First-principles data

orthorhombic Sr2ZnBiSb (Cmc21) by r2SCAN and r2SCAN+rVV10 → highest polar longitudinal optical phonon frequency 174 cm⁻¹
monoclinic Cr2VS4 (Cm) by r2SCAN and HSE06 → strongest IR peak position 258 cm⁻¹, integrated molar absorption coefficient of the strongest IR band 359 km/mol, ΣI_IR 1980 km/mol, highest polar longitudinal optical phonon frequency 391 cm⁻¹
rhombohedral zinc metatitanate (R-3c) by r2SCAN (remark: has imaginary modes; without LO-TO splitting) → ω_max(Γ) 768 cm⁻¹
monoclinic silver ferrite (C2/c), temp. 300 K by r2SCAN+U → median mean free path Λ of thermal energy carriers 11 nm, thermal-conductivity-weighted median phonon group velocity 3.1 km s⁻¹, median relaxation time of heat-carrying phonons 3.5 ps
cubic Ag3Sn2Si3P6 (I-43m) by r2SCAN → strongest IR peak position 473 cm⁻¹, integrated molar absorption coefficient of the strongest IR band 1377 km/mol, ΣI_IR 3759 km/mol, highest polar longitudinal optical phonon frequency 479 cm⁻¹
orthorhombic LiSi2N3 (Cmc21), temp. 600 K by r2SCAN → κ_L along a 21 W/(m K), lattice thermal conductivity κ_l in the b direction 28 W/(m K), phonon thermal conductivity parallel to c 28 W/(m K)
CdBeTe2 (Pna21) by r2SCAN and r2SCAN+rVV10 → electronic part of the relative permittivity (ε_el) 7.27, ionic contribution to the dielectric constant 2.42, index of refraction (n) 2.70, refractive index anisotropy (Δn) 0.065, reflectivity below the band gap 0.211, electronic polarizability volume 17.9 Å³ per formula unit
BaZr2F10 (C2/c) by r2SCAN → per cent change in a-axis length for a unit-cell volume change of 1 per cent 0.42, per cent change in b-axis length for a unit-cell volume change of 1 per cent 0.40, % change in c per 1% change in cell volume 0.15
Sr2HfO4 (P42/ncm) by HSE06 → electronic part of the relative permittivity (ε_el) 3.58, index of refraction (n) 1.89, refractive index anisotropy (Δn) 0.002, reflectivity below the band gap 0.095, electronic polarizability volume 11.8 Å³ per formula unit
monoclinic silicon pyrophosphate (P21/c), mobile electrons by r2SCAN+SOC → (S²σ/τ)_max at T = 300 K 3.0 ×10¹⁰ W/(m K² s), (S²σ/τ)_max at T = 600 K 8.8 ×10¹⁰ W/(m K² s), (S²σ/τ)_max at T = 900 K 15 ×10¹⁰ W/(m K² s)
trigonal Li3PrSb2 (P-3m1), hole carriers by HSE06 → max. power factor/τ (Seebeck magnitude ≥ 100 μV/K, T = 300 K) 3.9 ×10¹⁰ W/(m K² s), max. power factor/τ (Seebeck magnitude ≥ 100 μV/K, T = 600 K) 12 ×10¹⁰ W/(m K² s), max. power factor/τ (Seebeck magnitude ≥ 100 μV/K, T = 900 K) 38 ×10¹⁰ W/(m K² s)
tetragonal BaLa2Sc2O7 (P42/mnm) by r2SCAN → average on-site IFC (Ba) 97 N/m, average on-site IFC (La) 192 N/m, average on-site IFC (Sc) 278 N/m, average on-site IFC (O) 142 N/m
Hf2ZrGeO8 (I-42m), holes by HSE06+SOC → S (600 K, doping 1e+18 cm⁻³) 808 uV/K, S (600 K, doping 1e+19 cm⁻³) 610 uV/K, S (600 K, doping 1e+20 cm⁻³) 413 uV/K, S (600 K, doping 1e+21 cm⁻³) 227 uV/K
LaAuTeS (R-3m), holes by r2SCAN+SOC (remark: The undoped crystal's own electrons and holes change the coefficient by 10 μV/K or more up to 10¹⁹ per cm³ at 300 K, up to 10²⁰ at 600 K and up to 10²⁰ at 900 K, and the second set's often at heavier doping and lower temperature too. Those values, of which some even have their sign reversed, hang on the gap, and on giving electrons and holes the same relaxation time. r2SCAN can close a real gap) → S (300 K, doping 1e+18 cm⁻³) -23 uV/K, S (300 K, doping 1e+19 cm⁻³) 55 uV/K, S (300 K, doping 1e+20 cm⁻³) 59 uV/K, S (300 K, doping 1e+21 cm⁻³) 23 uV/K
cubic ordered In0.875Al0.125Sb (F-43m) by HSE06+SOC → intrinsic Seebeck coefficient at 300 K -502 uV/K, intrinsic Seebeck coefficient at 600 K -241 uV/K, intrinsic Seebeck coefficient at 900 K -161 uV/K
orthorhombic (H3O)CdCl3 (Pnma) by r2SCAN+rVV10 → ω_max 3223 cm⁻¹, first moment of the normalized phonon density of states 711 cm⁻¹, Θ_D from the first moment of the phonon DOS 1364 K, widest phononic band gap 1027 cm⁻¹, vibrational energy at 0 K 132.2 meV per atom, specific heat capacity at constant volume c_V (T = 298 K) 0.573 J g⁻¹ K⁻¹
X2-yttrium monosilicate, hole carriers by r2SCAN+SOC → S (600 K, doping 1e+18 cm⁻³) 756 uV/K, S (600 K, doping 1e+19 cm⁻³) 558 uV/K, S (600 K, doping 1e+20 cm⁻³) 359 uV/K, S (600 K, doping 1e+21 cm⁻³) 156 uV/K
BaSeS2 (P-421m), holes by HSE06+SOC → S (600 K, doping 1e+18 cm⁻³) 712 uV/K, S (600 K, doping 1e+19 cm⁻³) 514 uV/K, S (600 K, doping 1e+20 cm⁻³) 320 uV/K, S (600 K, doping 1e+21 cm⁻³) 153 uV/K
tetragonal CuGa2AsTe2 (I-4m2) by r2SCAN+rVV10 → average on-site IFC (Cu) 83 N/m, average on-site IFC (Ga) 133 N/m, average on-site IFC (As) 164 N/m, average on-site IFC (Te) 144 N/m
triclinic ZnTaO3 (P-1) by r2SCAN → shortest Ta–O distance 1.86 angstrom, shortest Zn–O distance 1.98 angstrom
Sr2MnTiO6 (P4/mmm) by r2SCAN+U → average phonon frequency of the Sr atoms 137 cm⁻¹, average phonon frequency of the Mn atoms 321 cm⁻¹, average phonon frequency of the Ti atoms 312 cm⁻¹, average phonon frequency of the O atoms 400 cm⁻¹
hexagonal HfZr2B6 (P6/mmm) by PBEsol+SOC → plasma frequency ω_p 4.4 eV, rms electron speed at E_F 0.91 ×10⁶ m/s, logarithmic average phonon frequency ω_log 43 meV, λ-weighted rms phonon frequency √⟨ω²⟩ 57 meV, electron-phonon coupling constant λ times mean square phonon energy 380 meV², λ-weighted median phonon energy 34 meV
CuAl3Se5 (P1), holes by r2SCAN+SOC → S (600 K, doping 1e+18 cm⁻³) 752 uV/K, S (600 K, doping 1e+19 cm⁻³) 554 uV/K, S (600 K, doping 1e+20 cm⁻³) 358 uV/K, S (600 K, doping 1e+21 cm⁻³) 175 uV/K
TlHPO3 (P21/c), electrons by HSE06+SOC → S (300 K, doping 1e+18 cm⁻³) -566 uV/K, S (300 K, doping 1e+19 cm⁻³) -370 uV/K, S (300 K, doping 1e+20 cm⁻³) -188 uV/K, S (300 K, doping 1e+21 cm⁻³) -56 uV/K
tetragonal KSn2Cl5 (I4/mcm) by r2SCAN+rVV10 → formation energy per atom -1.51 eV per atom
orthorhombic potassium plumbate (Cmc21), temp. 300 K by r2SCAN → κ_L along a 1.4 W/(m K), lattice thermal conductivity κ_l in the b direction 1.2 W/(m K), phonon thermal conductivity parallel to c 2.6 W/(m K)
trigonal Sr3MnSi2O8 (P-3m1) by HSE06 → electronic part of the relative permittivity (ε_el) 3.10, index of refraction (n) 1.76, refractive index anisotropy (Δn) 0.046, reflectivity below the band gap 0.076, electronic polarizability volume 18.1 Å³ per formula unit
AgZnF3 (R-3) by r2SCAN → average on-site IFC (Ag) 53 N/m, average on-site IFC (Zn) 177 N/m, average on-site IFC (F) 90 N/m
orthorhombic ordered In0.2Al0.8Sb (Imm2) by r2SCAN+SOC → conductivity-to-relaxation-time ratio (undoped, a direction, 600 K) 0.00011 ×10¹⁸ per Ω m s, conductivity-to-relaxation-time ratio (undoped, a direction, 900 K) 0.010 ×10¹⁸ per Ω m s, intrinsic σ/τ along b at 600 K 6.5e-05 ×10¹⁸ per Ω m s, intrinsic σ/τ along b at 900 K 0.0060 ×10¹⁸ per Ω m s, c-axis electrical conductivity per relaxation time σ/τ of the undoped material at 600 K 8.6e-05 ×10¹⁸ per Ω m s, c-axis electrical conductivity per relaxation time σ/τ of the undoped material at 900 K 0.0078 ×10¹⁸ per Ω m s
orthorhombic Cd2GeP4 (Pnma), mobile electrons by r2SCAN+SOC (remark: The undoped crystal's own electrons and holes change the coefficient by 10 μV/K or more up to 10¹⁸ per cm³ at 900 K, and the second set's often at heavier doping and lower temperature too. Those values hang on the gap, and on giving electrons and holes the same relaxation time. r2SCAN usually makes a gap too narrow. HSE06 gives these bands a gap of 1.26 eV) → (S²σ/τ)_max at T = 300 K 12 ×10¹⁰ W/(m K² s), (S²σ/τ)_max at T = 600 K 26 ×10¹⁰ W/(m K² s), (S²σ/τ)_max at T = 900 K 38 ×10¹⁰ W/(m K² s)
orthorhombic strontium germanate (P212121) by r2SCAN (remark: signs depend on the cell's orientation) → nonlinear optical coefficient d14 -0.38 pm/V
TbAsSe (Pnma), at 300 K by r2SCAN → cutoff frequency for 50% of the phonon heat transport in 100 nm grains 86 cm⁻¹, cutoff frequency for 90% of the phonon heat transport in 100 nm grains 151 cm⁻¹